compound; space group; theory; result
Ba₃InSb₃; Pnma, No. 62; r²SCAN+rVV10; formation energy -1.1 eV/atom
FeAlF₆; P-31c, No. 163; r²SCAN+U; "elastic constant (C11) 103 GPa; elastic constant (C12) 16.7 GPa; elastic constant (C13) 38.1 GPa; elastic constant (C33) 169 GPa; elastic constant (C44) 78.6 GPa; elastic constant (C15) -8.9 GPa"